Formula & Symmetry & Theory & Result \\
\hline
Al$_3$AuLa & I4mm, tetragonal & PBEsol & resistivity at 300 K of a square wire 8 nm wide 37.9 μΩ cm \\
KNi3GaS2 & R-3m & r2SCAN & density 4.18 g/cm³; energy above competing phases 120 meV/atom; cohesive energy 3.96 eV/atom; states at Fermi level 0.09 per eV per atom \\
Se$_2$Br$_2$ & Pbcn, orthorhombic & r²SCAN+rVV10 & energy of formation -0.07 eV per atom \\
CoMg$_2$H$_6$ & Fm$\bar{3}$m, cubic & PBEsol & density 2.98 g/cm³; states at Fermi level 0.24 per eV per atom \\
In$_3$SbTe$_3$ & R3m, rhombohedral & r²SCAN+rVV10 & computed least direct gap 0.98 eV \\
RuIrO4 & Cmmm & r2SCAN & density 9.39 g/cm³; energy above competing phases -4 meV/atom; cohesive energy 5.21 eV/atom; states at Fermi level 0.35 per eV per atom \\
Tl2Cr2O7 & C2/c & an optimally tuned hybrid with spin-orbit coupling & computed band gap 3.98 eV \\
AlAuSr & P2$_1$3, cubic & r2SCAN & energy above competing phases -17 meV/atom; states at Fermi level 0.25 per eV per atom \\